Computed values

| crystal | space group | case | method | remark | result |
|---|---|---|---|---|---|
| regular Si-O bond near the interface of HfO2/nitrided SiO2 on Si(001) | - | 1.4 Å into the amorphous SiO2 from interface 2, the first interface of SiO2 with HfO2, total charge 0, reaction: Si-O + H2O → Si-OH + H-O | HSE06 + transition-state theory with a kT/h prefactor | one path at one site in one model; not checked against measurements | common logarithm of the zero-point-corrected back-reaction rate in s⁻¹ at 125 °C 7.3; common logarithm of the zero-point-corrected back-reaction rate in s⁻¹ at 400 °C 9.8 |
| amorphous In-Zn-O with In:Zn = 1:2 | - | In atom (bonded to 6 O; 2.87 Å from the defect) at interstitial H (charge +1; as a hydroxyl; nearest metals Zn at 2.3 Å, In at 2.5 Å, In at 2.6 Å, In at 2.8 Å and In at 2.9 Å) | r2SCAN | not checked against measurements; a learned potential made the glass; without the cell's charged background, about 0.2 eV higher per unit of positive charge; with the core hole its sign may differ | initial-state In 1s core-level shift (CLS) from the mean In binding energy in the defect-free film -0.24 eV; initial-state ΔBE(In 1s) vs. the same atom without the defect 0.08 eV |
| amorphous Ga-Zn-O with Ga:Zn = 1:1 | - | Ga atom (bonded to 4 O; 3.57 Å from the defect) at an O vacancy (charge 0; the missing O was bonded to 1 Ga and 3 Zn; nearest metals Zn at 1.4 Å, Zn at 1.8 Å, Zn at 2.1 Å, Ga at 2.2 Å and Ga at 3.5 Å) | r2SCAN | such values missed their lab check; a learned potential made the glass | gallium-71 quadrupolar coupling C_Q -10.0 MHz; EFG asymmetry parameter η 0.40 |
| exchange reaction Ir(CH2CHCH2)(CO)3(g) + Zn(C2H5)2(g) → Ir(C2H5)(CO)3(g) + Zn(CH2CHCH2)(C2H5)(g) | - | - | CCSD(T)//ωB97X-D3(BJ) | not checked against measurements | enthalpy change of the reaction at 298 K 53.9 kJ mol⁻¹ |
| cyclo[CCHCHCHCH](ads) + O(ads) → cyclo[CCCHCHCH](ads) + OH(ads) on Rh(100) | - | - | rev-vdW-DF2 | this method missed its lab check | barrier height from the separately adsorbed reactants 1.12 eV |
| Zn at the Σ13 (510)[001] symmetric tilt grain boundary in fcc Cu | - | substituting for Cu 2.2 Å from the boundary plane, one solute atom per 0.98 nm² | r2SCAN | this method missed its lab check | E_seg relative to a substitutional site in bulk Cu (negative if bound) -0.06 eV |
| Zn2SnO4 (P4122) with Mo on 3.12% of the Zn sites (7.7×10²⁰ cm⁻³) | - | periodic array of neutral dopants, site beside 6 O, at the undoped r2SCAN lattice, no spin-orbit coupling | TASK on r2SCAN geometries | the same calculation in HSE06 missed its lab check | optical effective mass along the c axis (undoped host, rigid bands, same electron concentration) 0.421 m_e; basal-plane (⊥ c) electron conductivity mass of the pristine host under equivalent rigid-band n-type doping 0.414 m_e |
| bilayer of GaSe-type GaInS2 (S-In-Ga-S from the bottom) on GaSe in AbbA BccB stacking | - | stacking listed bottom to top, anions in uppercase, layers strained to a common in-plane lattice constant | optB86b-vdW | not checked against measurements; sensitive to the choice of valence shells | interlayer distance between facing atomic planes 3.101 Å |
| hydroxylated α-cristobalite SiO2(101) (single silanols, 4.9 OH/nm²) | - | band of the rock of CH3 bonded to N (mixed with the antisymmetric N-C stretch of CH3 bonded to N; the 4th highest in wavenumber of 4 such; 4 modes per cell) at the reacting site after the step O-H* + SiMe2(NMe2)2 → O-SiMe(NMe2)2* + CH4, cell area 1.6 nm² | rev-vdW-DF2 | not checked against measurements; the product may have lower forms | infrared intensity I_⊥ (per cell, field perpendicular to the surface plane) 210 km/mol |
| wurtzite AlN | No. 186 | carbon substitutional on nitrogen (C_N), charge state +5, off-site C (interstitial–vacancy-like), free-carrier scattering neglected, defect concentration 1×10²⁰ cm⁻³, directionally averaged | r2SCAN + T-matrix and Boltzmann transport | this method missed its lab check on dopants that give free carriers; the defect's scattering is probably a little low | lattice thermal conductivity suppression (1 − κ_L/κ_L,0) at room temperature 72 %; thermal resistivity increment ΔW (300 K) 7.3 m K/kW |
| Pca2_1 Hf0.5Zr0.5O2 (010) slab in vacuum (6 cation layers) | - | polar along c, Hf and Zr ordered in alternate layers, after adsorption of 2 HF on each face of the 27 Å² cell | PBEsol on r2SCAN+rVV10 geometries | not checked against measurements; the bare film is only metastable | ΔE per adsorbed HF with respect to the clean film (negative when adsorption is favored) -2.208 eV |
| amorphous In-Zn oxide (In:Zn = 1:1) | - | O atom (bonded to 2 In and 2 Zn; to 1 In and 2 Zn without the defect; 2.65 Å from the defect) at interstitial H (charge -1; as H on metal; nearest metals Zn at 1.6 Å, In at 2.0 Å, In at 2.7 Å, Zn at 2.7 Å and Zn at 2.8 Å) | HSE06 on r2SCAN geometries | such values missed their lab check; a learned potential made the glass; usually not the lowest form at this charge; includes a lasting rearrangement of the glass | ¹⁷O quadrupole coupling C_Q (eQV_zz/h) 2.77 MHz |
| the asymmetric 61.9° grain boundary (1 -5 5)/(-7 -1 1) (Σ17) in bcc Ta | - | - | PBEsol + Landauer transport | the same calculation in r2SCAN missed its lab check; may depend on the cell's size; may not be converged | area-normalized resistance 0.711 fΩ m²; mean electron reflectance with the (1 -5 5) grain as the incident side 55.3 %; mean electron reflectance with the (-7 -1 1) grain as the incident side 56.5 %; areal Landauer conductance 0.7861 ×10¹⁵ S/m² |
| β-Si3N4 | - | carbon–silicon complex (C_N–Si_N), charge state +1, total spin 1/2, N sites with CN = 3 (avg. N–Si 1.73 Å) and CN = 3 (avg. 1.73 Å), point group ≈ C1 | r2SCAN on HSE06 geometries | this charge is never the stable one | integrated spin density summed over all C sites 0.00 electrons; integrated spin density summed over all N sites 0.42 electrons; integrated spin density summed over all Si sites 0.58 electrons |
| Si-I | - | sulfur–tellurium complex (S_Si–Te_Si), net spin moment: 1 μB for charge +1, 0 μB for charge 0 | HISS | depends on the cell's size; this method missed its lab check | (+/0) thermodynamic transition level above the valence band edge 1.35 eV; (+/0) thermodynamic transition level below the conduction band edge 0.07 eV |
| monoclinic HfO2 | P21/c | Al on Hf's site next to Ta on Hf's site, charge 0, atom: Al with 6 O at 1.85 to 2.07 Å, part of the defect | r2SCAN | - | QTAIM atomic charge of Al in the ground state 2.52 e |
| Sr4Hf3O10 (Ruddlesden-Popper) | - | coherent (001) film at -2% biaxial strain, one P21/c domain, ideal R-P cell axes chosen so that a ≤ b, 0 K, strain held constant | LDA | not checked against measurements; the Ruddlesden-Popper cell can't hold tilts that may lower it | mean static relative permittivity 26.4; out-of-plane static κ 18.7; a-axis static dielectric constant 30.3; static ε_r along b 30.3; static dielectric constant along c 18.7 |
| amorphous mixed oxide of indium, gallium and zinc in the atomic proportions 5:1:6 | - | In atom (bonded to 6 O; 3.55 Å from the defect) at an O vacancy with one H 2.4 Å away (charge -1; as H on metal; the missing O was bonded to 1 In and 2 Zn; the metals nearest to the vacant site are Zn at 1.5 Å, Zn at 1.6 Å, In at 2.4 Å, Zn at 2.8 Å and Zn at 2.9 Å) | HSE06 on r2SCAN geometries | such values missed their lab check, which had only other elements; a learned potential made the glass; it may ionize in a larger cell; metals trap two of the electrons, and in HSE06 such forms are almost never as stable as charge +1 | ¹¹⁵In quadrupole coupling C_Q (eQV_zz/h) -131 MHz |
| ZrO2 (polar orthorhombic Pca2₁) doped with La on 6.25% of the cation sublattice and charge-balanced by vacancies on 1.56% of O sites | - | coherent with the (111) plane of the polar phase at +2% biaxial strain, in its own most stable orientation, one SQS supercell (Zr30La2O63) | r2SCAN | not checked against measurements | computed electronic band gap (counting any defect levels) 3.91 eV |
| reaction Ni(CH2CHCH2)(Cp)* → Ni(CH2CHCH2)* + (Cp)* on Al/Ni-terminated NiAl(110) precovered with 12.8 Al per nm² | - | surface cell area 0.94 nm² | r2SCAN+rVV10//rev-vdW-DF2 | the same calculation in rev-vdW-DF2 missed its lab check on clean surfaces' barriers; the barrier may be far too high, as the path may not begin at the reactant's lowest pose; the saddle has no imaginary mode on a rigid slab; DFT didn't follow the whole path | apparent activation barrier, referenced to the gas-phase reactant -0.80 eV |
| amorphous mixed oxide of indium, gallium and zinc in the atomic proportions 1:3:2 | - | O atom (bonded to 2 Ga and 1 Zn; 2.68 Å from the defect) at an O vacancy holding two H (charge +2; as one H on metal and a hydroxyl; the missing O was bonded to 2 Ga and 2 Zn; nearest metals Zn at 1.5 Å, Ga at 1.9 Å, Zn at 2.2 Å, Ga at 2.3 Å and Ga at 3.3 Å) | LAK on r2SCAN geometries | such values missed their lab check; a learned potential made the glass | ¹⁷O quadrupole coupling C_Q (eQV_zz/h) 2.72 MHz |
| amorphous In-Ga-O with In:Ga = 1:5 | - | Ga atom (bonded to 4 O at 1.81 to 1.92 Å), quenched sample no. 8, free of defects | r2SCAN with semicore states | such values missed their lab check; a learned potential made the glass | gallium-71 quadrupolar coupling C_Q 22.4 MHz |
| fluorinated (10-10) facet of wurtzite-phase ZnO carrying 11.9 F per square nanometre | - | ligand transfer F* + SiI4 → I* + SiFI3, which hands I to a top Zn atom (originally bonded to 4 F and 1 O), 1.34 nm² surface cell | transition-state theory on r2SCAN+rVV10 | this method missed its lab check on barriers; the surface is metastable, as it has a lower form | log10 r (r in s⁻¹ per free site) from the gas phase at 1 Torr, 150 °C 4.1; log10 r (r in s⁻¹ per free site) from the gas phase at 1 Torr, 250 °C 3.3; log10 r (r in s⁻¹ per free site) from the gas phase at 1 Torr, 350 °C 2.7; log10 of the surface reaction rate constant in s⁻¹ at 150 °C, from the adsorbed state 9.1; log10 of the surface reaction rate constant in s⁻¹ at 250 °C, from the adsorbed state 9.7; log10 of the surface reaction rate constant in s⁻¹ at 350 °C, from the adsorbed state 10.1 |
| zinc-blende CdTe | - | silver substitutional on cadmium (Ag_Cd) | r2SCAN+rVV10 | - | number of unpaired electrons in the 0 charge state 1; number of unpaired electrons in the -1 charge state 0.0; m_loc(Ag), q = 0, PAW-sphere projection 0.06 Bohr magnetons |
| strontium and tantalum co-doped HfO2, monoclinic P21/c polymorph, 6.25% and 12.5% of cation sites respectively | - | zero stress, one Hf26Ta4Sr2O64 special quasirandom structure (SQS) | PBEsol | not checked against measurements | average high-frequency dielectric constant ε_∞ 5.03 |
| zinc-blende GaAs | - | tin substitutional on arsenic (Sn_As) | DD-RSH-CAM | a charge may not be stable; this method missed its lab check on levels | 300 K emission peak width (FWHM) for capture of a CBM electron by the 0 charge state 0.28 eV |
| S on the Si site at the (114)[1-10] symmetric tilt grain boundary in C11b MoSi2 | - | A = 0.81 nm² per solute | PBEsol | not checked against measurements | solute binding energy at the most stable site relative to a substitutional site in bulk MoSi2, negative if bound -1.05 eV |
| amorphous In-Ga-O with In:Ga = 2:1 | - | O atom (bonded to 3 In and 1 Ga; 2.78 Å from the defect) at interstitial H (charge -1; as H on metal; nearest metals In at 2.0 Å, In at 2.0 Å, Ga at 3.0 Å, Ga at 3.2 Å and In at 3.5 Å) | LAK on r2SCAN geometries | such values missed their lab check; a learned potential made the glass; usually not the lowest form at this charge; includes a lasting rearrangement of the glass | ¹⁷O quadrupole coupling C_Q (eQV_zz/h) 2.33 MHz |
| bare (-111) surface of monoclinic ZrO2 | - | W atom (in F4W; bonded to 4 F, and to 2 O of the surface) of the adsorbed product of the step WF5* → WF4* + F* (earlier: WF6 dissociates at its bond to F), θ = 0.75 nm⁻² | r2SCAN ΔSCF on r2SCAN+rVV10 geometries | its lab check passed, but had no case like this; its calibration, in a metal, may not carry over; the product may have lower forms; less sure, as electrons probably drifted into a level that the hole pulls down; less sure for a transition metal in a compound | W 4f7/2 binding energy (referenced to the vacuum level of the adsorbate-free surface, calibrated to one measured line) 41.57 eV |
| amorphous mixed oxide of indium, gallium and zinc in the atomic proportions 1:3:6 | - | Zn atom (bonded to 4 O; 2.83 Å from the defect) at interstitial H (charge -1; as a hydroxyl; nearest metals Zn at 2.2 Å, Zn at 2.4 Å, Ga at 2.4 Å, Zn at 2.7 Å and Zn at 2.8 Å) | HSE06 on r2SCAN geometries | such values missed their lab check; a learned potential made the glass; metals trap two of the electrons, and in HSE06 such forms are almost never as stable as charge +1; includes a lasting rearrangement of the glass | zinc-67 quadrupolar coupling C_Q 34.2 MHz |
| W(110)/w-AlN(0001)/W(110) capacitor in short circuit | - | 8 cation planes thick, bcc W strained to fit the film, abrupt single-domain model, polarized from bottom to top, with one N vacancy in the outermost layer at the bottom interface, one per 42 Å², neutral cell, planes counted from the interface that the polarization points away from | r2SCAN+rVV10 | not checked against measurements | DOS(E_F) of cation plane 7 0.0041 per eV per cation; DOS(E_F) of cation plane 8 0.023 per eV per cation |
| the reaction SiH(CH3)3* → Si(CH3)3* + H* on Mo(110) precovered with 4.5 N(CH3)2 per nm² | - | 1.12 nm² cell | r2SCAN+rVV10//rev-vdW-DF2 | the same calculation in rev-vdW-DF2 missed its lab check on clean surfaces' barriers; the layer rearranges into a higher form than its reference, and a lower one may exist; the clean surface's value is doubtful | change in apparent activation energy relative to the clean surface, both measured from the gas phase 1.20 eV |